DFT results

Q: What does DFT (r2SCAN) give for Ni<sub>4</sub>Pt<sub>3</sub> (Immm)?
A: The magnetisation μ<sub>0M</sub> is 0.60 T and the spin polarization ratio at the Fermi level is -67 %.